First-principles data

r²SCAN run on Rh5AuZn6 (Immm) finished: Fermi-level density of states g(EF) in the presence of SOC = 0.37 per eV per atom
r²SCAN run on LiCe₂HfS₅ (Cmc2₁, orthorhombic) finished: Fermi-level density of states g(EF) in the presence of SOC = 0.44 per eV per atom